Ca2(PO4)Cl (space group Pbcm), at 600 K / r2SCAN / median phonon MFP for thermal transport 3.9 nm / median speed of heat-carrying phonons 2.7 km/s / median lifetime of heat-carrying phonons 1.4 ps
hexagonal InGa3Se4 (space group P63mc), at 300 K / r2SCAN+rVV10 / median phonon MFP for thermal transport 78 nm / median speed of heat-carrying phonons 1.8 km/s / median lifetime of heat-carrying phonons 37 ps
orthorhombic YAlS3 (space group Pnma), at 300 K / r2SCAN / median phonon MFP for thermal transport 15 nm / median speed of heat-carrying phonons 2.9 km/s / median lifetime of heat-carrying phonons 4.8 ps
monoclinic Sr3CoRuO6 (space group C2/c), at 300 K / r2SCAN+U / median phonon MFP for thermal transport 23 nm / median speed of heat-carrying phonons 3.1 km/s / median lifetime of heat-carrying phonons 5.7 ps
BiInSeS2 (space group P21/m), at 300 K / r2SCAN+rVV10 / median phonon MFP for thermal transport 18 nm / median speed of heat-carrying phonons 1.6 km/s / median lifetime of heat-carrying phonons 11 ps
rhombohedral Ca2Hf7O16 (space group R-3), at 600 K / r2SCAN / median phonon MFP for thermal transport 17 nm / median speed of heat-carrying phonons 3.2 km/s / median lifetime of heat-carrying phonons 4.4 ps
tetragonal AgIn4AlTe8 (space group P-42m), at 300 K / r2SCAN+rVV10 / median phonon MFP for thermal transport 34 nm / median speed of heat-carrying phonons 1.2 km/s / median lifetime of heat-carrying phonons 26 ps
Ca3TeO6 (space group P21/c), at 300 K / r2SCAN / median phonon MFP for thermal transport 27 nm / median speed of heat-carrying phonons 3.6 km/s / median lifetime of heat-carrying phonons 5.4 ps
triclinic HfZrO4 (space group P-1), at 600 K / r2SCAN / median phonon MFP for thermal transport 14 nm / median speed of heat-carrying phonons 3.1 km/s / median lifetime of heat-carrying phonons 4.3 ps
ScTaSi2O8 (space group I-4m2), at 600 K / r2SCAN / median phonon MFP for thermal transport 22 nm / median speed of heat-carrying phonons 3.9 km/s / median lifetime of heat-carrying phonons 4.8 ps
ThGeO4 (space group I41/a), at 300 K / r2SCAN / median phonon MFP for thermal transport 64 nm / median speed of heat-carrying phonons 2.8 km/s / median lifetime of heat-carrying phonons 22 ps
cubic K3BiTe3 (space group P213), at 300 K / r2SCAN+rVV10 / median phonon MFP for thermal transport 16 nm / median speed of heat-carrying phonons 1.1 km/s / median lifetime of heat-carrying phonons 12 ps
monoclinic Pb2HgO2I2 (space group C2/m), at 600 K / r2SCAN+rVV10 / median phonon MFP for thermal transport 4.7 nm / median speed of heat-carrying phonons 1.3 km/s / median lifetime of heat-carrying phonons 3.9 ps
monoclinic CaLa2F8 (space group C2/m), at 300 K / r2SCAN / median phonon MFP for thermal transport 9.8 nm / median speed of heat-carrying phonons 2.6 km/s / median lifetime of heat-carrying phonons 3.3 ps
BeSnN2 (space group I-42d), at 600 K / r2SCAN / median phonon MFP for thermal transport 39 nm / median speed of heat-carrying phonons 3.2 km/s / median lifetime of heat-carrying phonons 11 ps
orthorhombic CaAl2S4 (space group Cccm), at 300 K / r2SCAN / median phonon MFP for thermal transport 8.9 nm / median speed of heat-carrying phonons 3.0 km/s / median lifetime of heat-carrying phonons 3.4 ps
monoclinic Cu2MgSiTe3S (space group Cm), at 300 K / r2SCAN+rVV10 / median phonon MFP for thermal transport 110 nm / median speed of heat-carrying phonons 2.0 km/s / median lifetime of heat-carrying phonons 48 ps
K2NiF4-type Ba2SnO4, at 300 K / r2SCAN / median phonon MFP for thermal transport 44 nm / median speed of heat-carrying phonons 2.7 km/s / median lifetime of heat-carrying phonons 14 ps
orthorhombic Bi3GaS6 (space group Cmc21), at 300 K / r2SCAN+rVV10 / median phonon MFP for thermal transport 9.4 nm / median speed of heat-carrying phonons 1.5 km/s / median lifetime of heat-carrying phonons 6.1 ps
ilmenite-type NiMnO3, at 600 K / r2SCAN+U / median phonon MFP for thermal transport 34 nm / median speed of heat-carrying phonons 4.2 km/s / median lifetime of heat-carrying phonons 7.4 ps
orthorhombic Sr2LaTaN4 (space group Pmn21), at 300 K / r2SCAN / median phonon MFP for thermal transport 45 nm / median speed of heat-carrying phonons 2.4 km/s / median lifetime of heat-carrying phonons 18 ps
Ca2LaNbO6 (space group R3), at 300 K / r2SCAN / median phonon MFP for thermal transport 48 nm / median speed of heat-carrying phonons 3.1 km/s / median lifetime of heat-carrying phonons 11 ps
tetragonal NaBiCu2F8 (space group I422), at 300 K / r2SCAN / median phonon MFP for thermal transport 8.1 nm / median speed of heat-carrying phonons 2.0 km/s / median lifetime of heat-carrying phonons 4.0 ps
trigonal BaMnRhO6 (space group P312), at 600 K / r2SCAN / median phonon MFP for thermal transport 6.1 nm / median speed of heat-carrying phonons 2.5 km/s / median lifetime of heat-carrying phonons 2.8 ps